1. otherwise H-covered Ge(001)-2×1, with its top layer of Si, band of the wag of SiH2 bonded to two Ge (mixed with the bend of SiH bonded to Cl and two Ge; one mode per cell) at the reacting site before the step Cl* + H* → HCl(g) (with both atoms from the first of two neighbouring top atoms that aren't dimerised (SiH-Cl and SiH-H); each site atom also has an outer H), 2.6 nm² cell: rev-vdW-DF2 harmonic normal-mode frequency 614 1/cm
2. free pair of neutral chlorine and bromine atoms, most stable electronic state found, E = 0 for the dissociated atoms: scalar-relativistic Hartree-Fock (remark: not checked against measurements) pair potential V(r) at r = 0.2 Å 11033.4 eV, pair potential V(r) at r = 0.25 Å 6762.4 eV, pair potential V(r) at r = 0.3 Å 4391.7 eV, pair potential V(r) at r = 0.35 Å 3014.1 eV, pair potential V(r) at r = 0.4 Å 2170.2 eV, pair potential V(r) at r = 0.45 Å 1605.3 eV
3. In-substituted Ga0.75Sc0.25N in the layered hexagonal phase, kept flat, with In at 4.17% cation-site occupancy, stress-free, Ga34Sc12In2N48 SQS supercell, one configuration: PBEsol (remark: not checked against measurements) unit-cell dimension a 3.433 angstrom, unit-cell parameter c 4.591 angstrom
4. free pair of neutral cesium and iridium atoms, most stable electronic state found, E = 0 for the dissociated atoms: scalar-relativistic LDA (remark: not checked against measurements) pair potential V(r) at r = 0.4 Å 8869.8 eV, pair potential V(r) at r = 0.45 Å 6174.9 eV, pair potential V(r) at r = 0.5 Å 4453.7 eV, pair potential V(r) at r = 0.6 Å 2473.8 eV, pair potential V(r) at r = 0.7 Å 1424.3 eV, pair potential V(r) at r = 0.8 Å 849.9 eV
5. monoclinic hafnia (space group P21/c), point defect Ag_i, N↑ − N↓ equivalent to 1 μB at q = 0 and 0 μB at q = -1: r2SCAN + one-dimensional multiphonon theory with HSE06 coupling (remark: one charge is never the lowest (negative U); near or past the s-wave limit, so it only shows fast capture; such values missed their lab check badly, and real capture can be far faster) electron capture cross section by direct multiphonon emission at 300 K for the defect in charge state 0 3.9e-13 cm²
6. TaF2 adsorbed on Al-terminated Al3Ta(110): rev-vdW-DF2 (remark: this method missed its lab check) formation energy with Ta(s), HF(g) and H2(g) as reference states -2.05 eV
7. interstitial phosphorus just below the silicon-terminated (111) surface of C54-phase TiSi2, axes a < b < c, 1.5 P atoms/nm², most stable site 2.15 to 4.3 Å deep: RPBE on rescaled rev-vdW-DF2 geometries (remark: the same calculation in rev-vdW-DF2 missed its lab check on pure metals; the clean surface is partly reconstructed; metastable, as a structure with a displaced host atom lies over 1 eV lower) energy change on absorbing one phosphorus atom from PH3 gas, leaving 3/2 H2 in the gas phase (negative if energy is released) 2.85 eV, energy relative to the P adatom 3.35 eV
8. solid Y2O3 (space group Ia-3), etch reaction 1/2 Y2O3(s) + 3 HCl(g) + PMe3(g) → YCl3(PMe3)(g) + 1.5 H2O(g): rev-vdW-DF2//r2SCAN+rVV10 (remark: only r2SCAN+rVV10 has a lab check's verdict) energy change of the overall reaction per etched atom -0.25 eV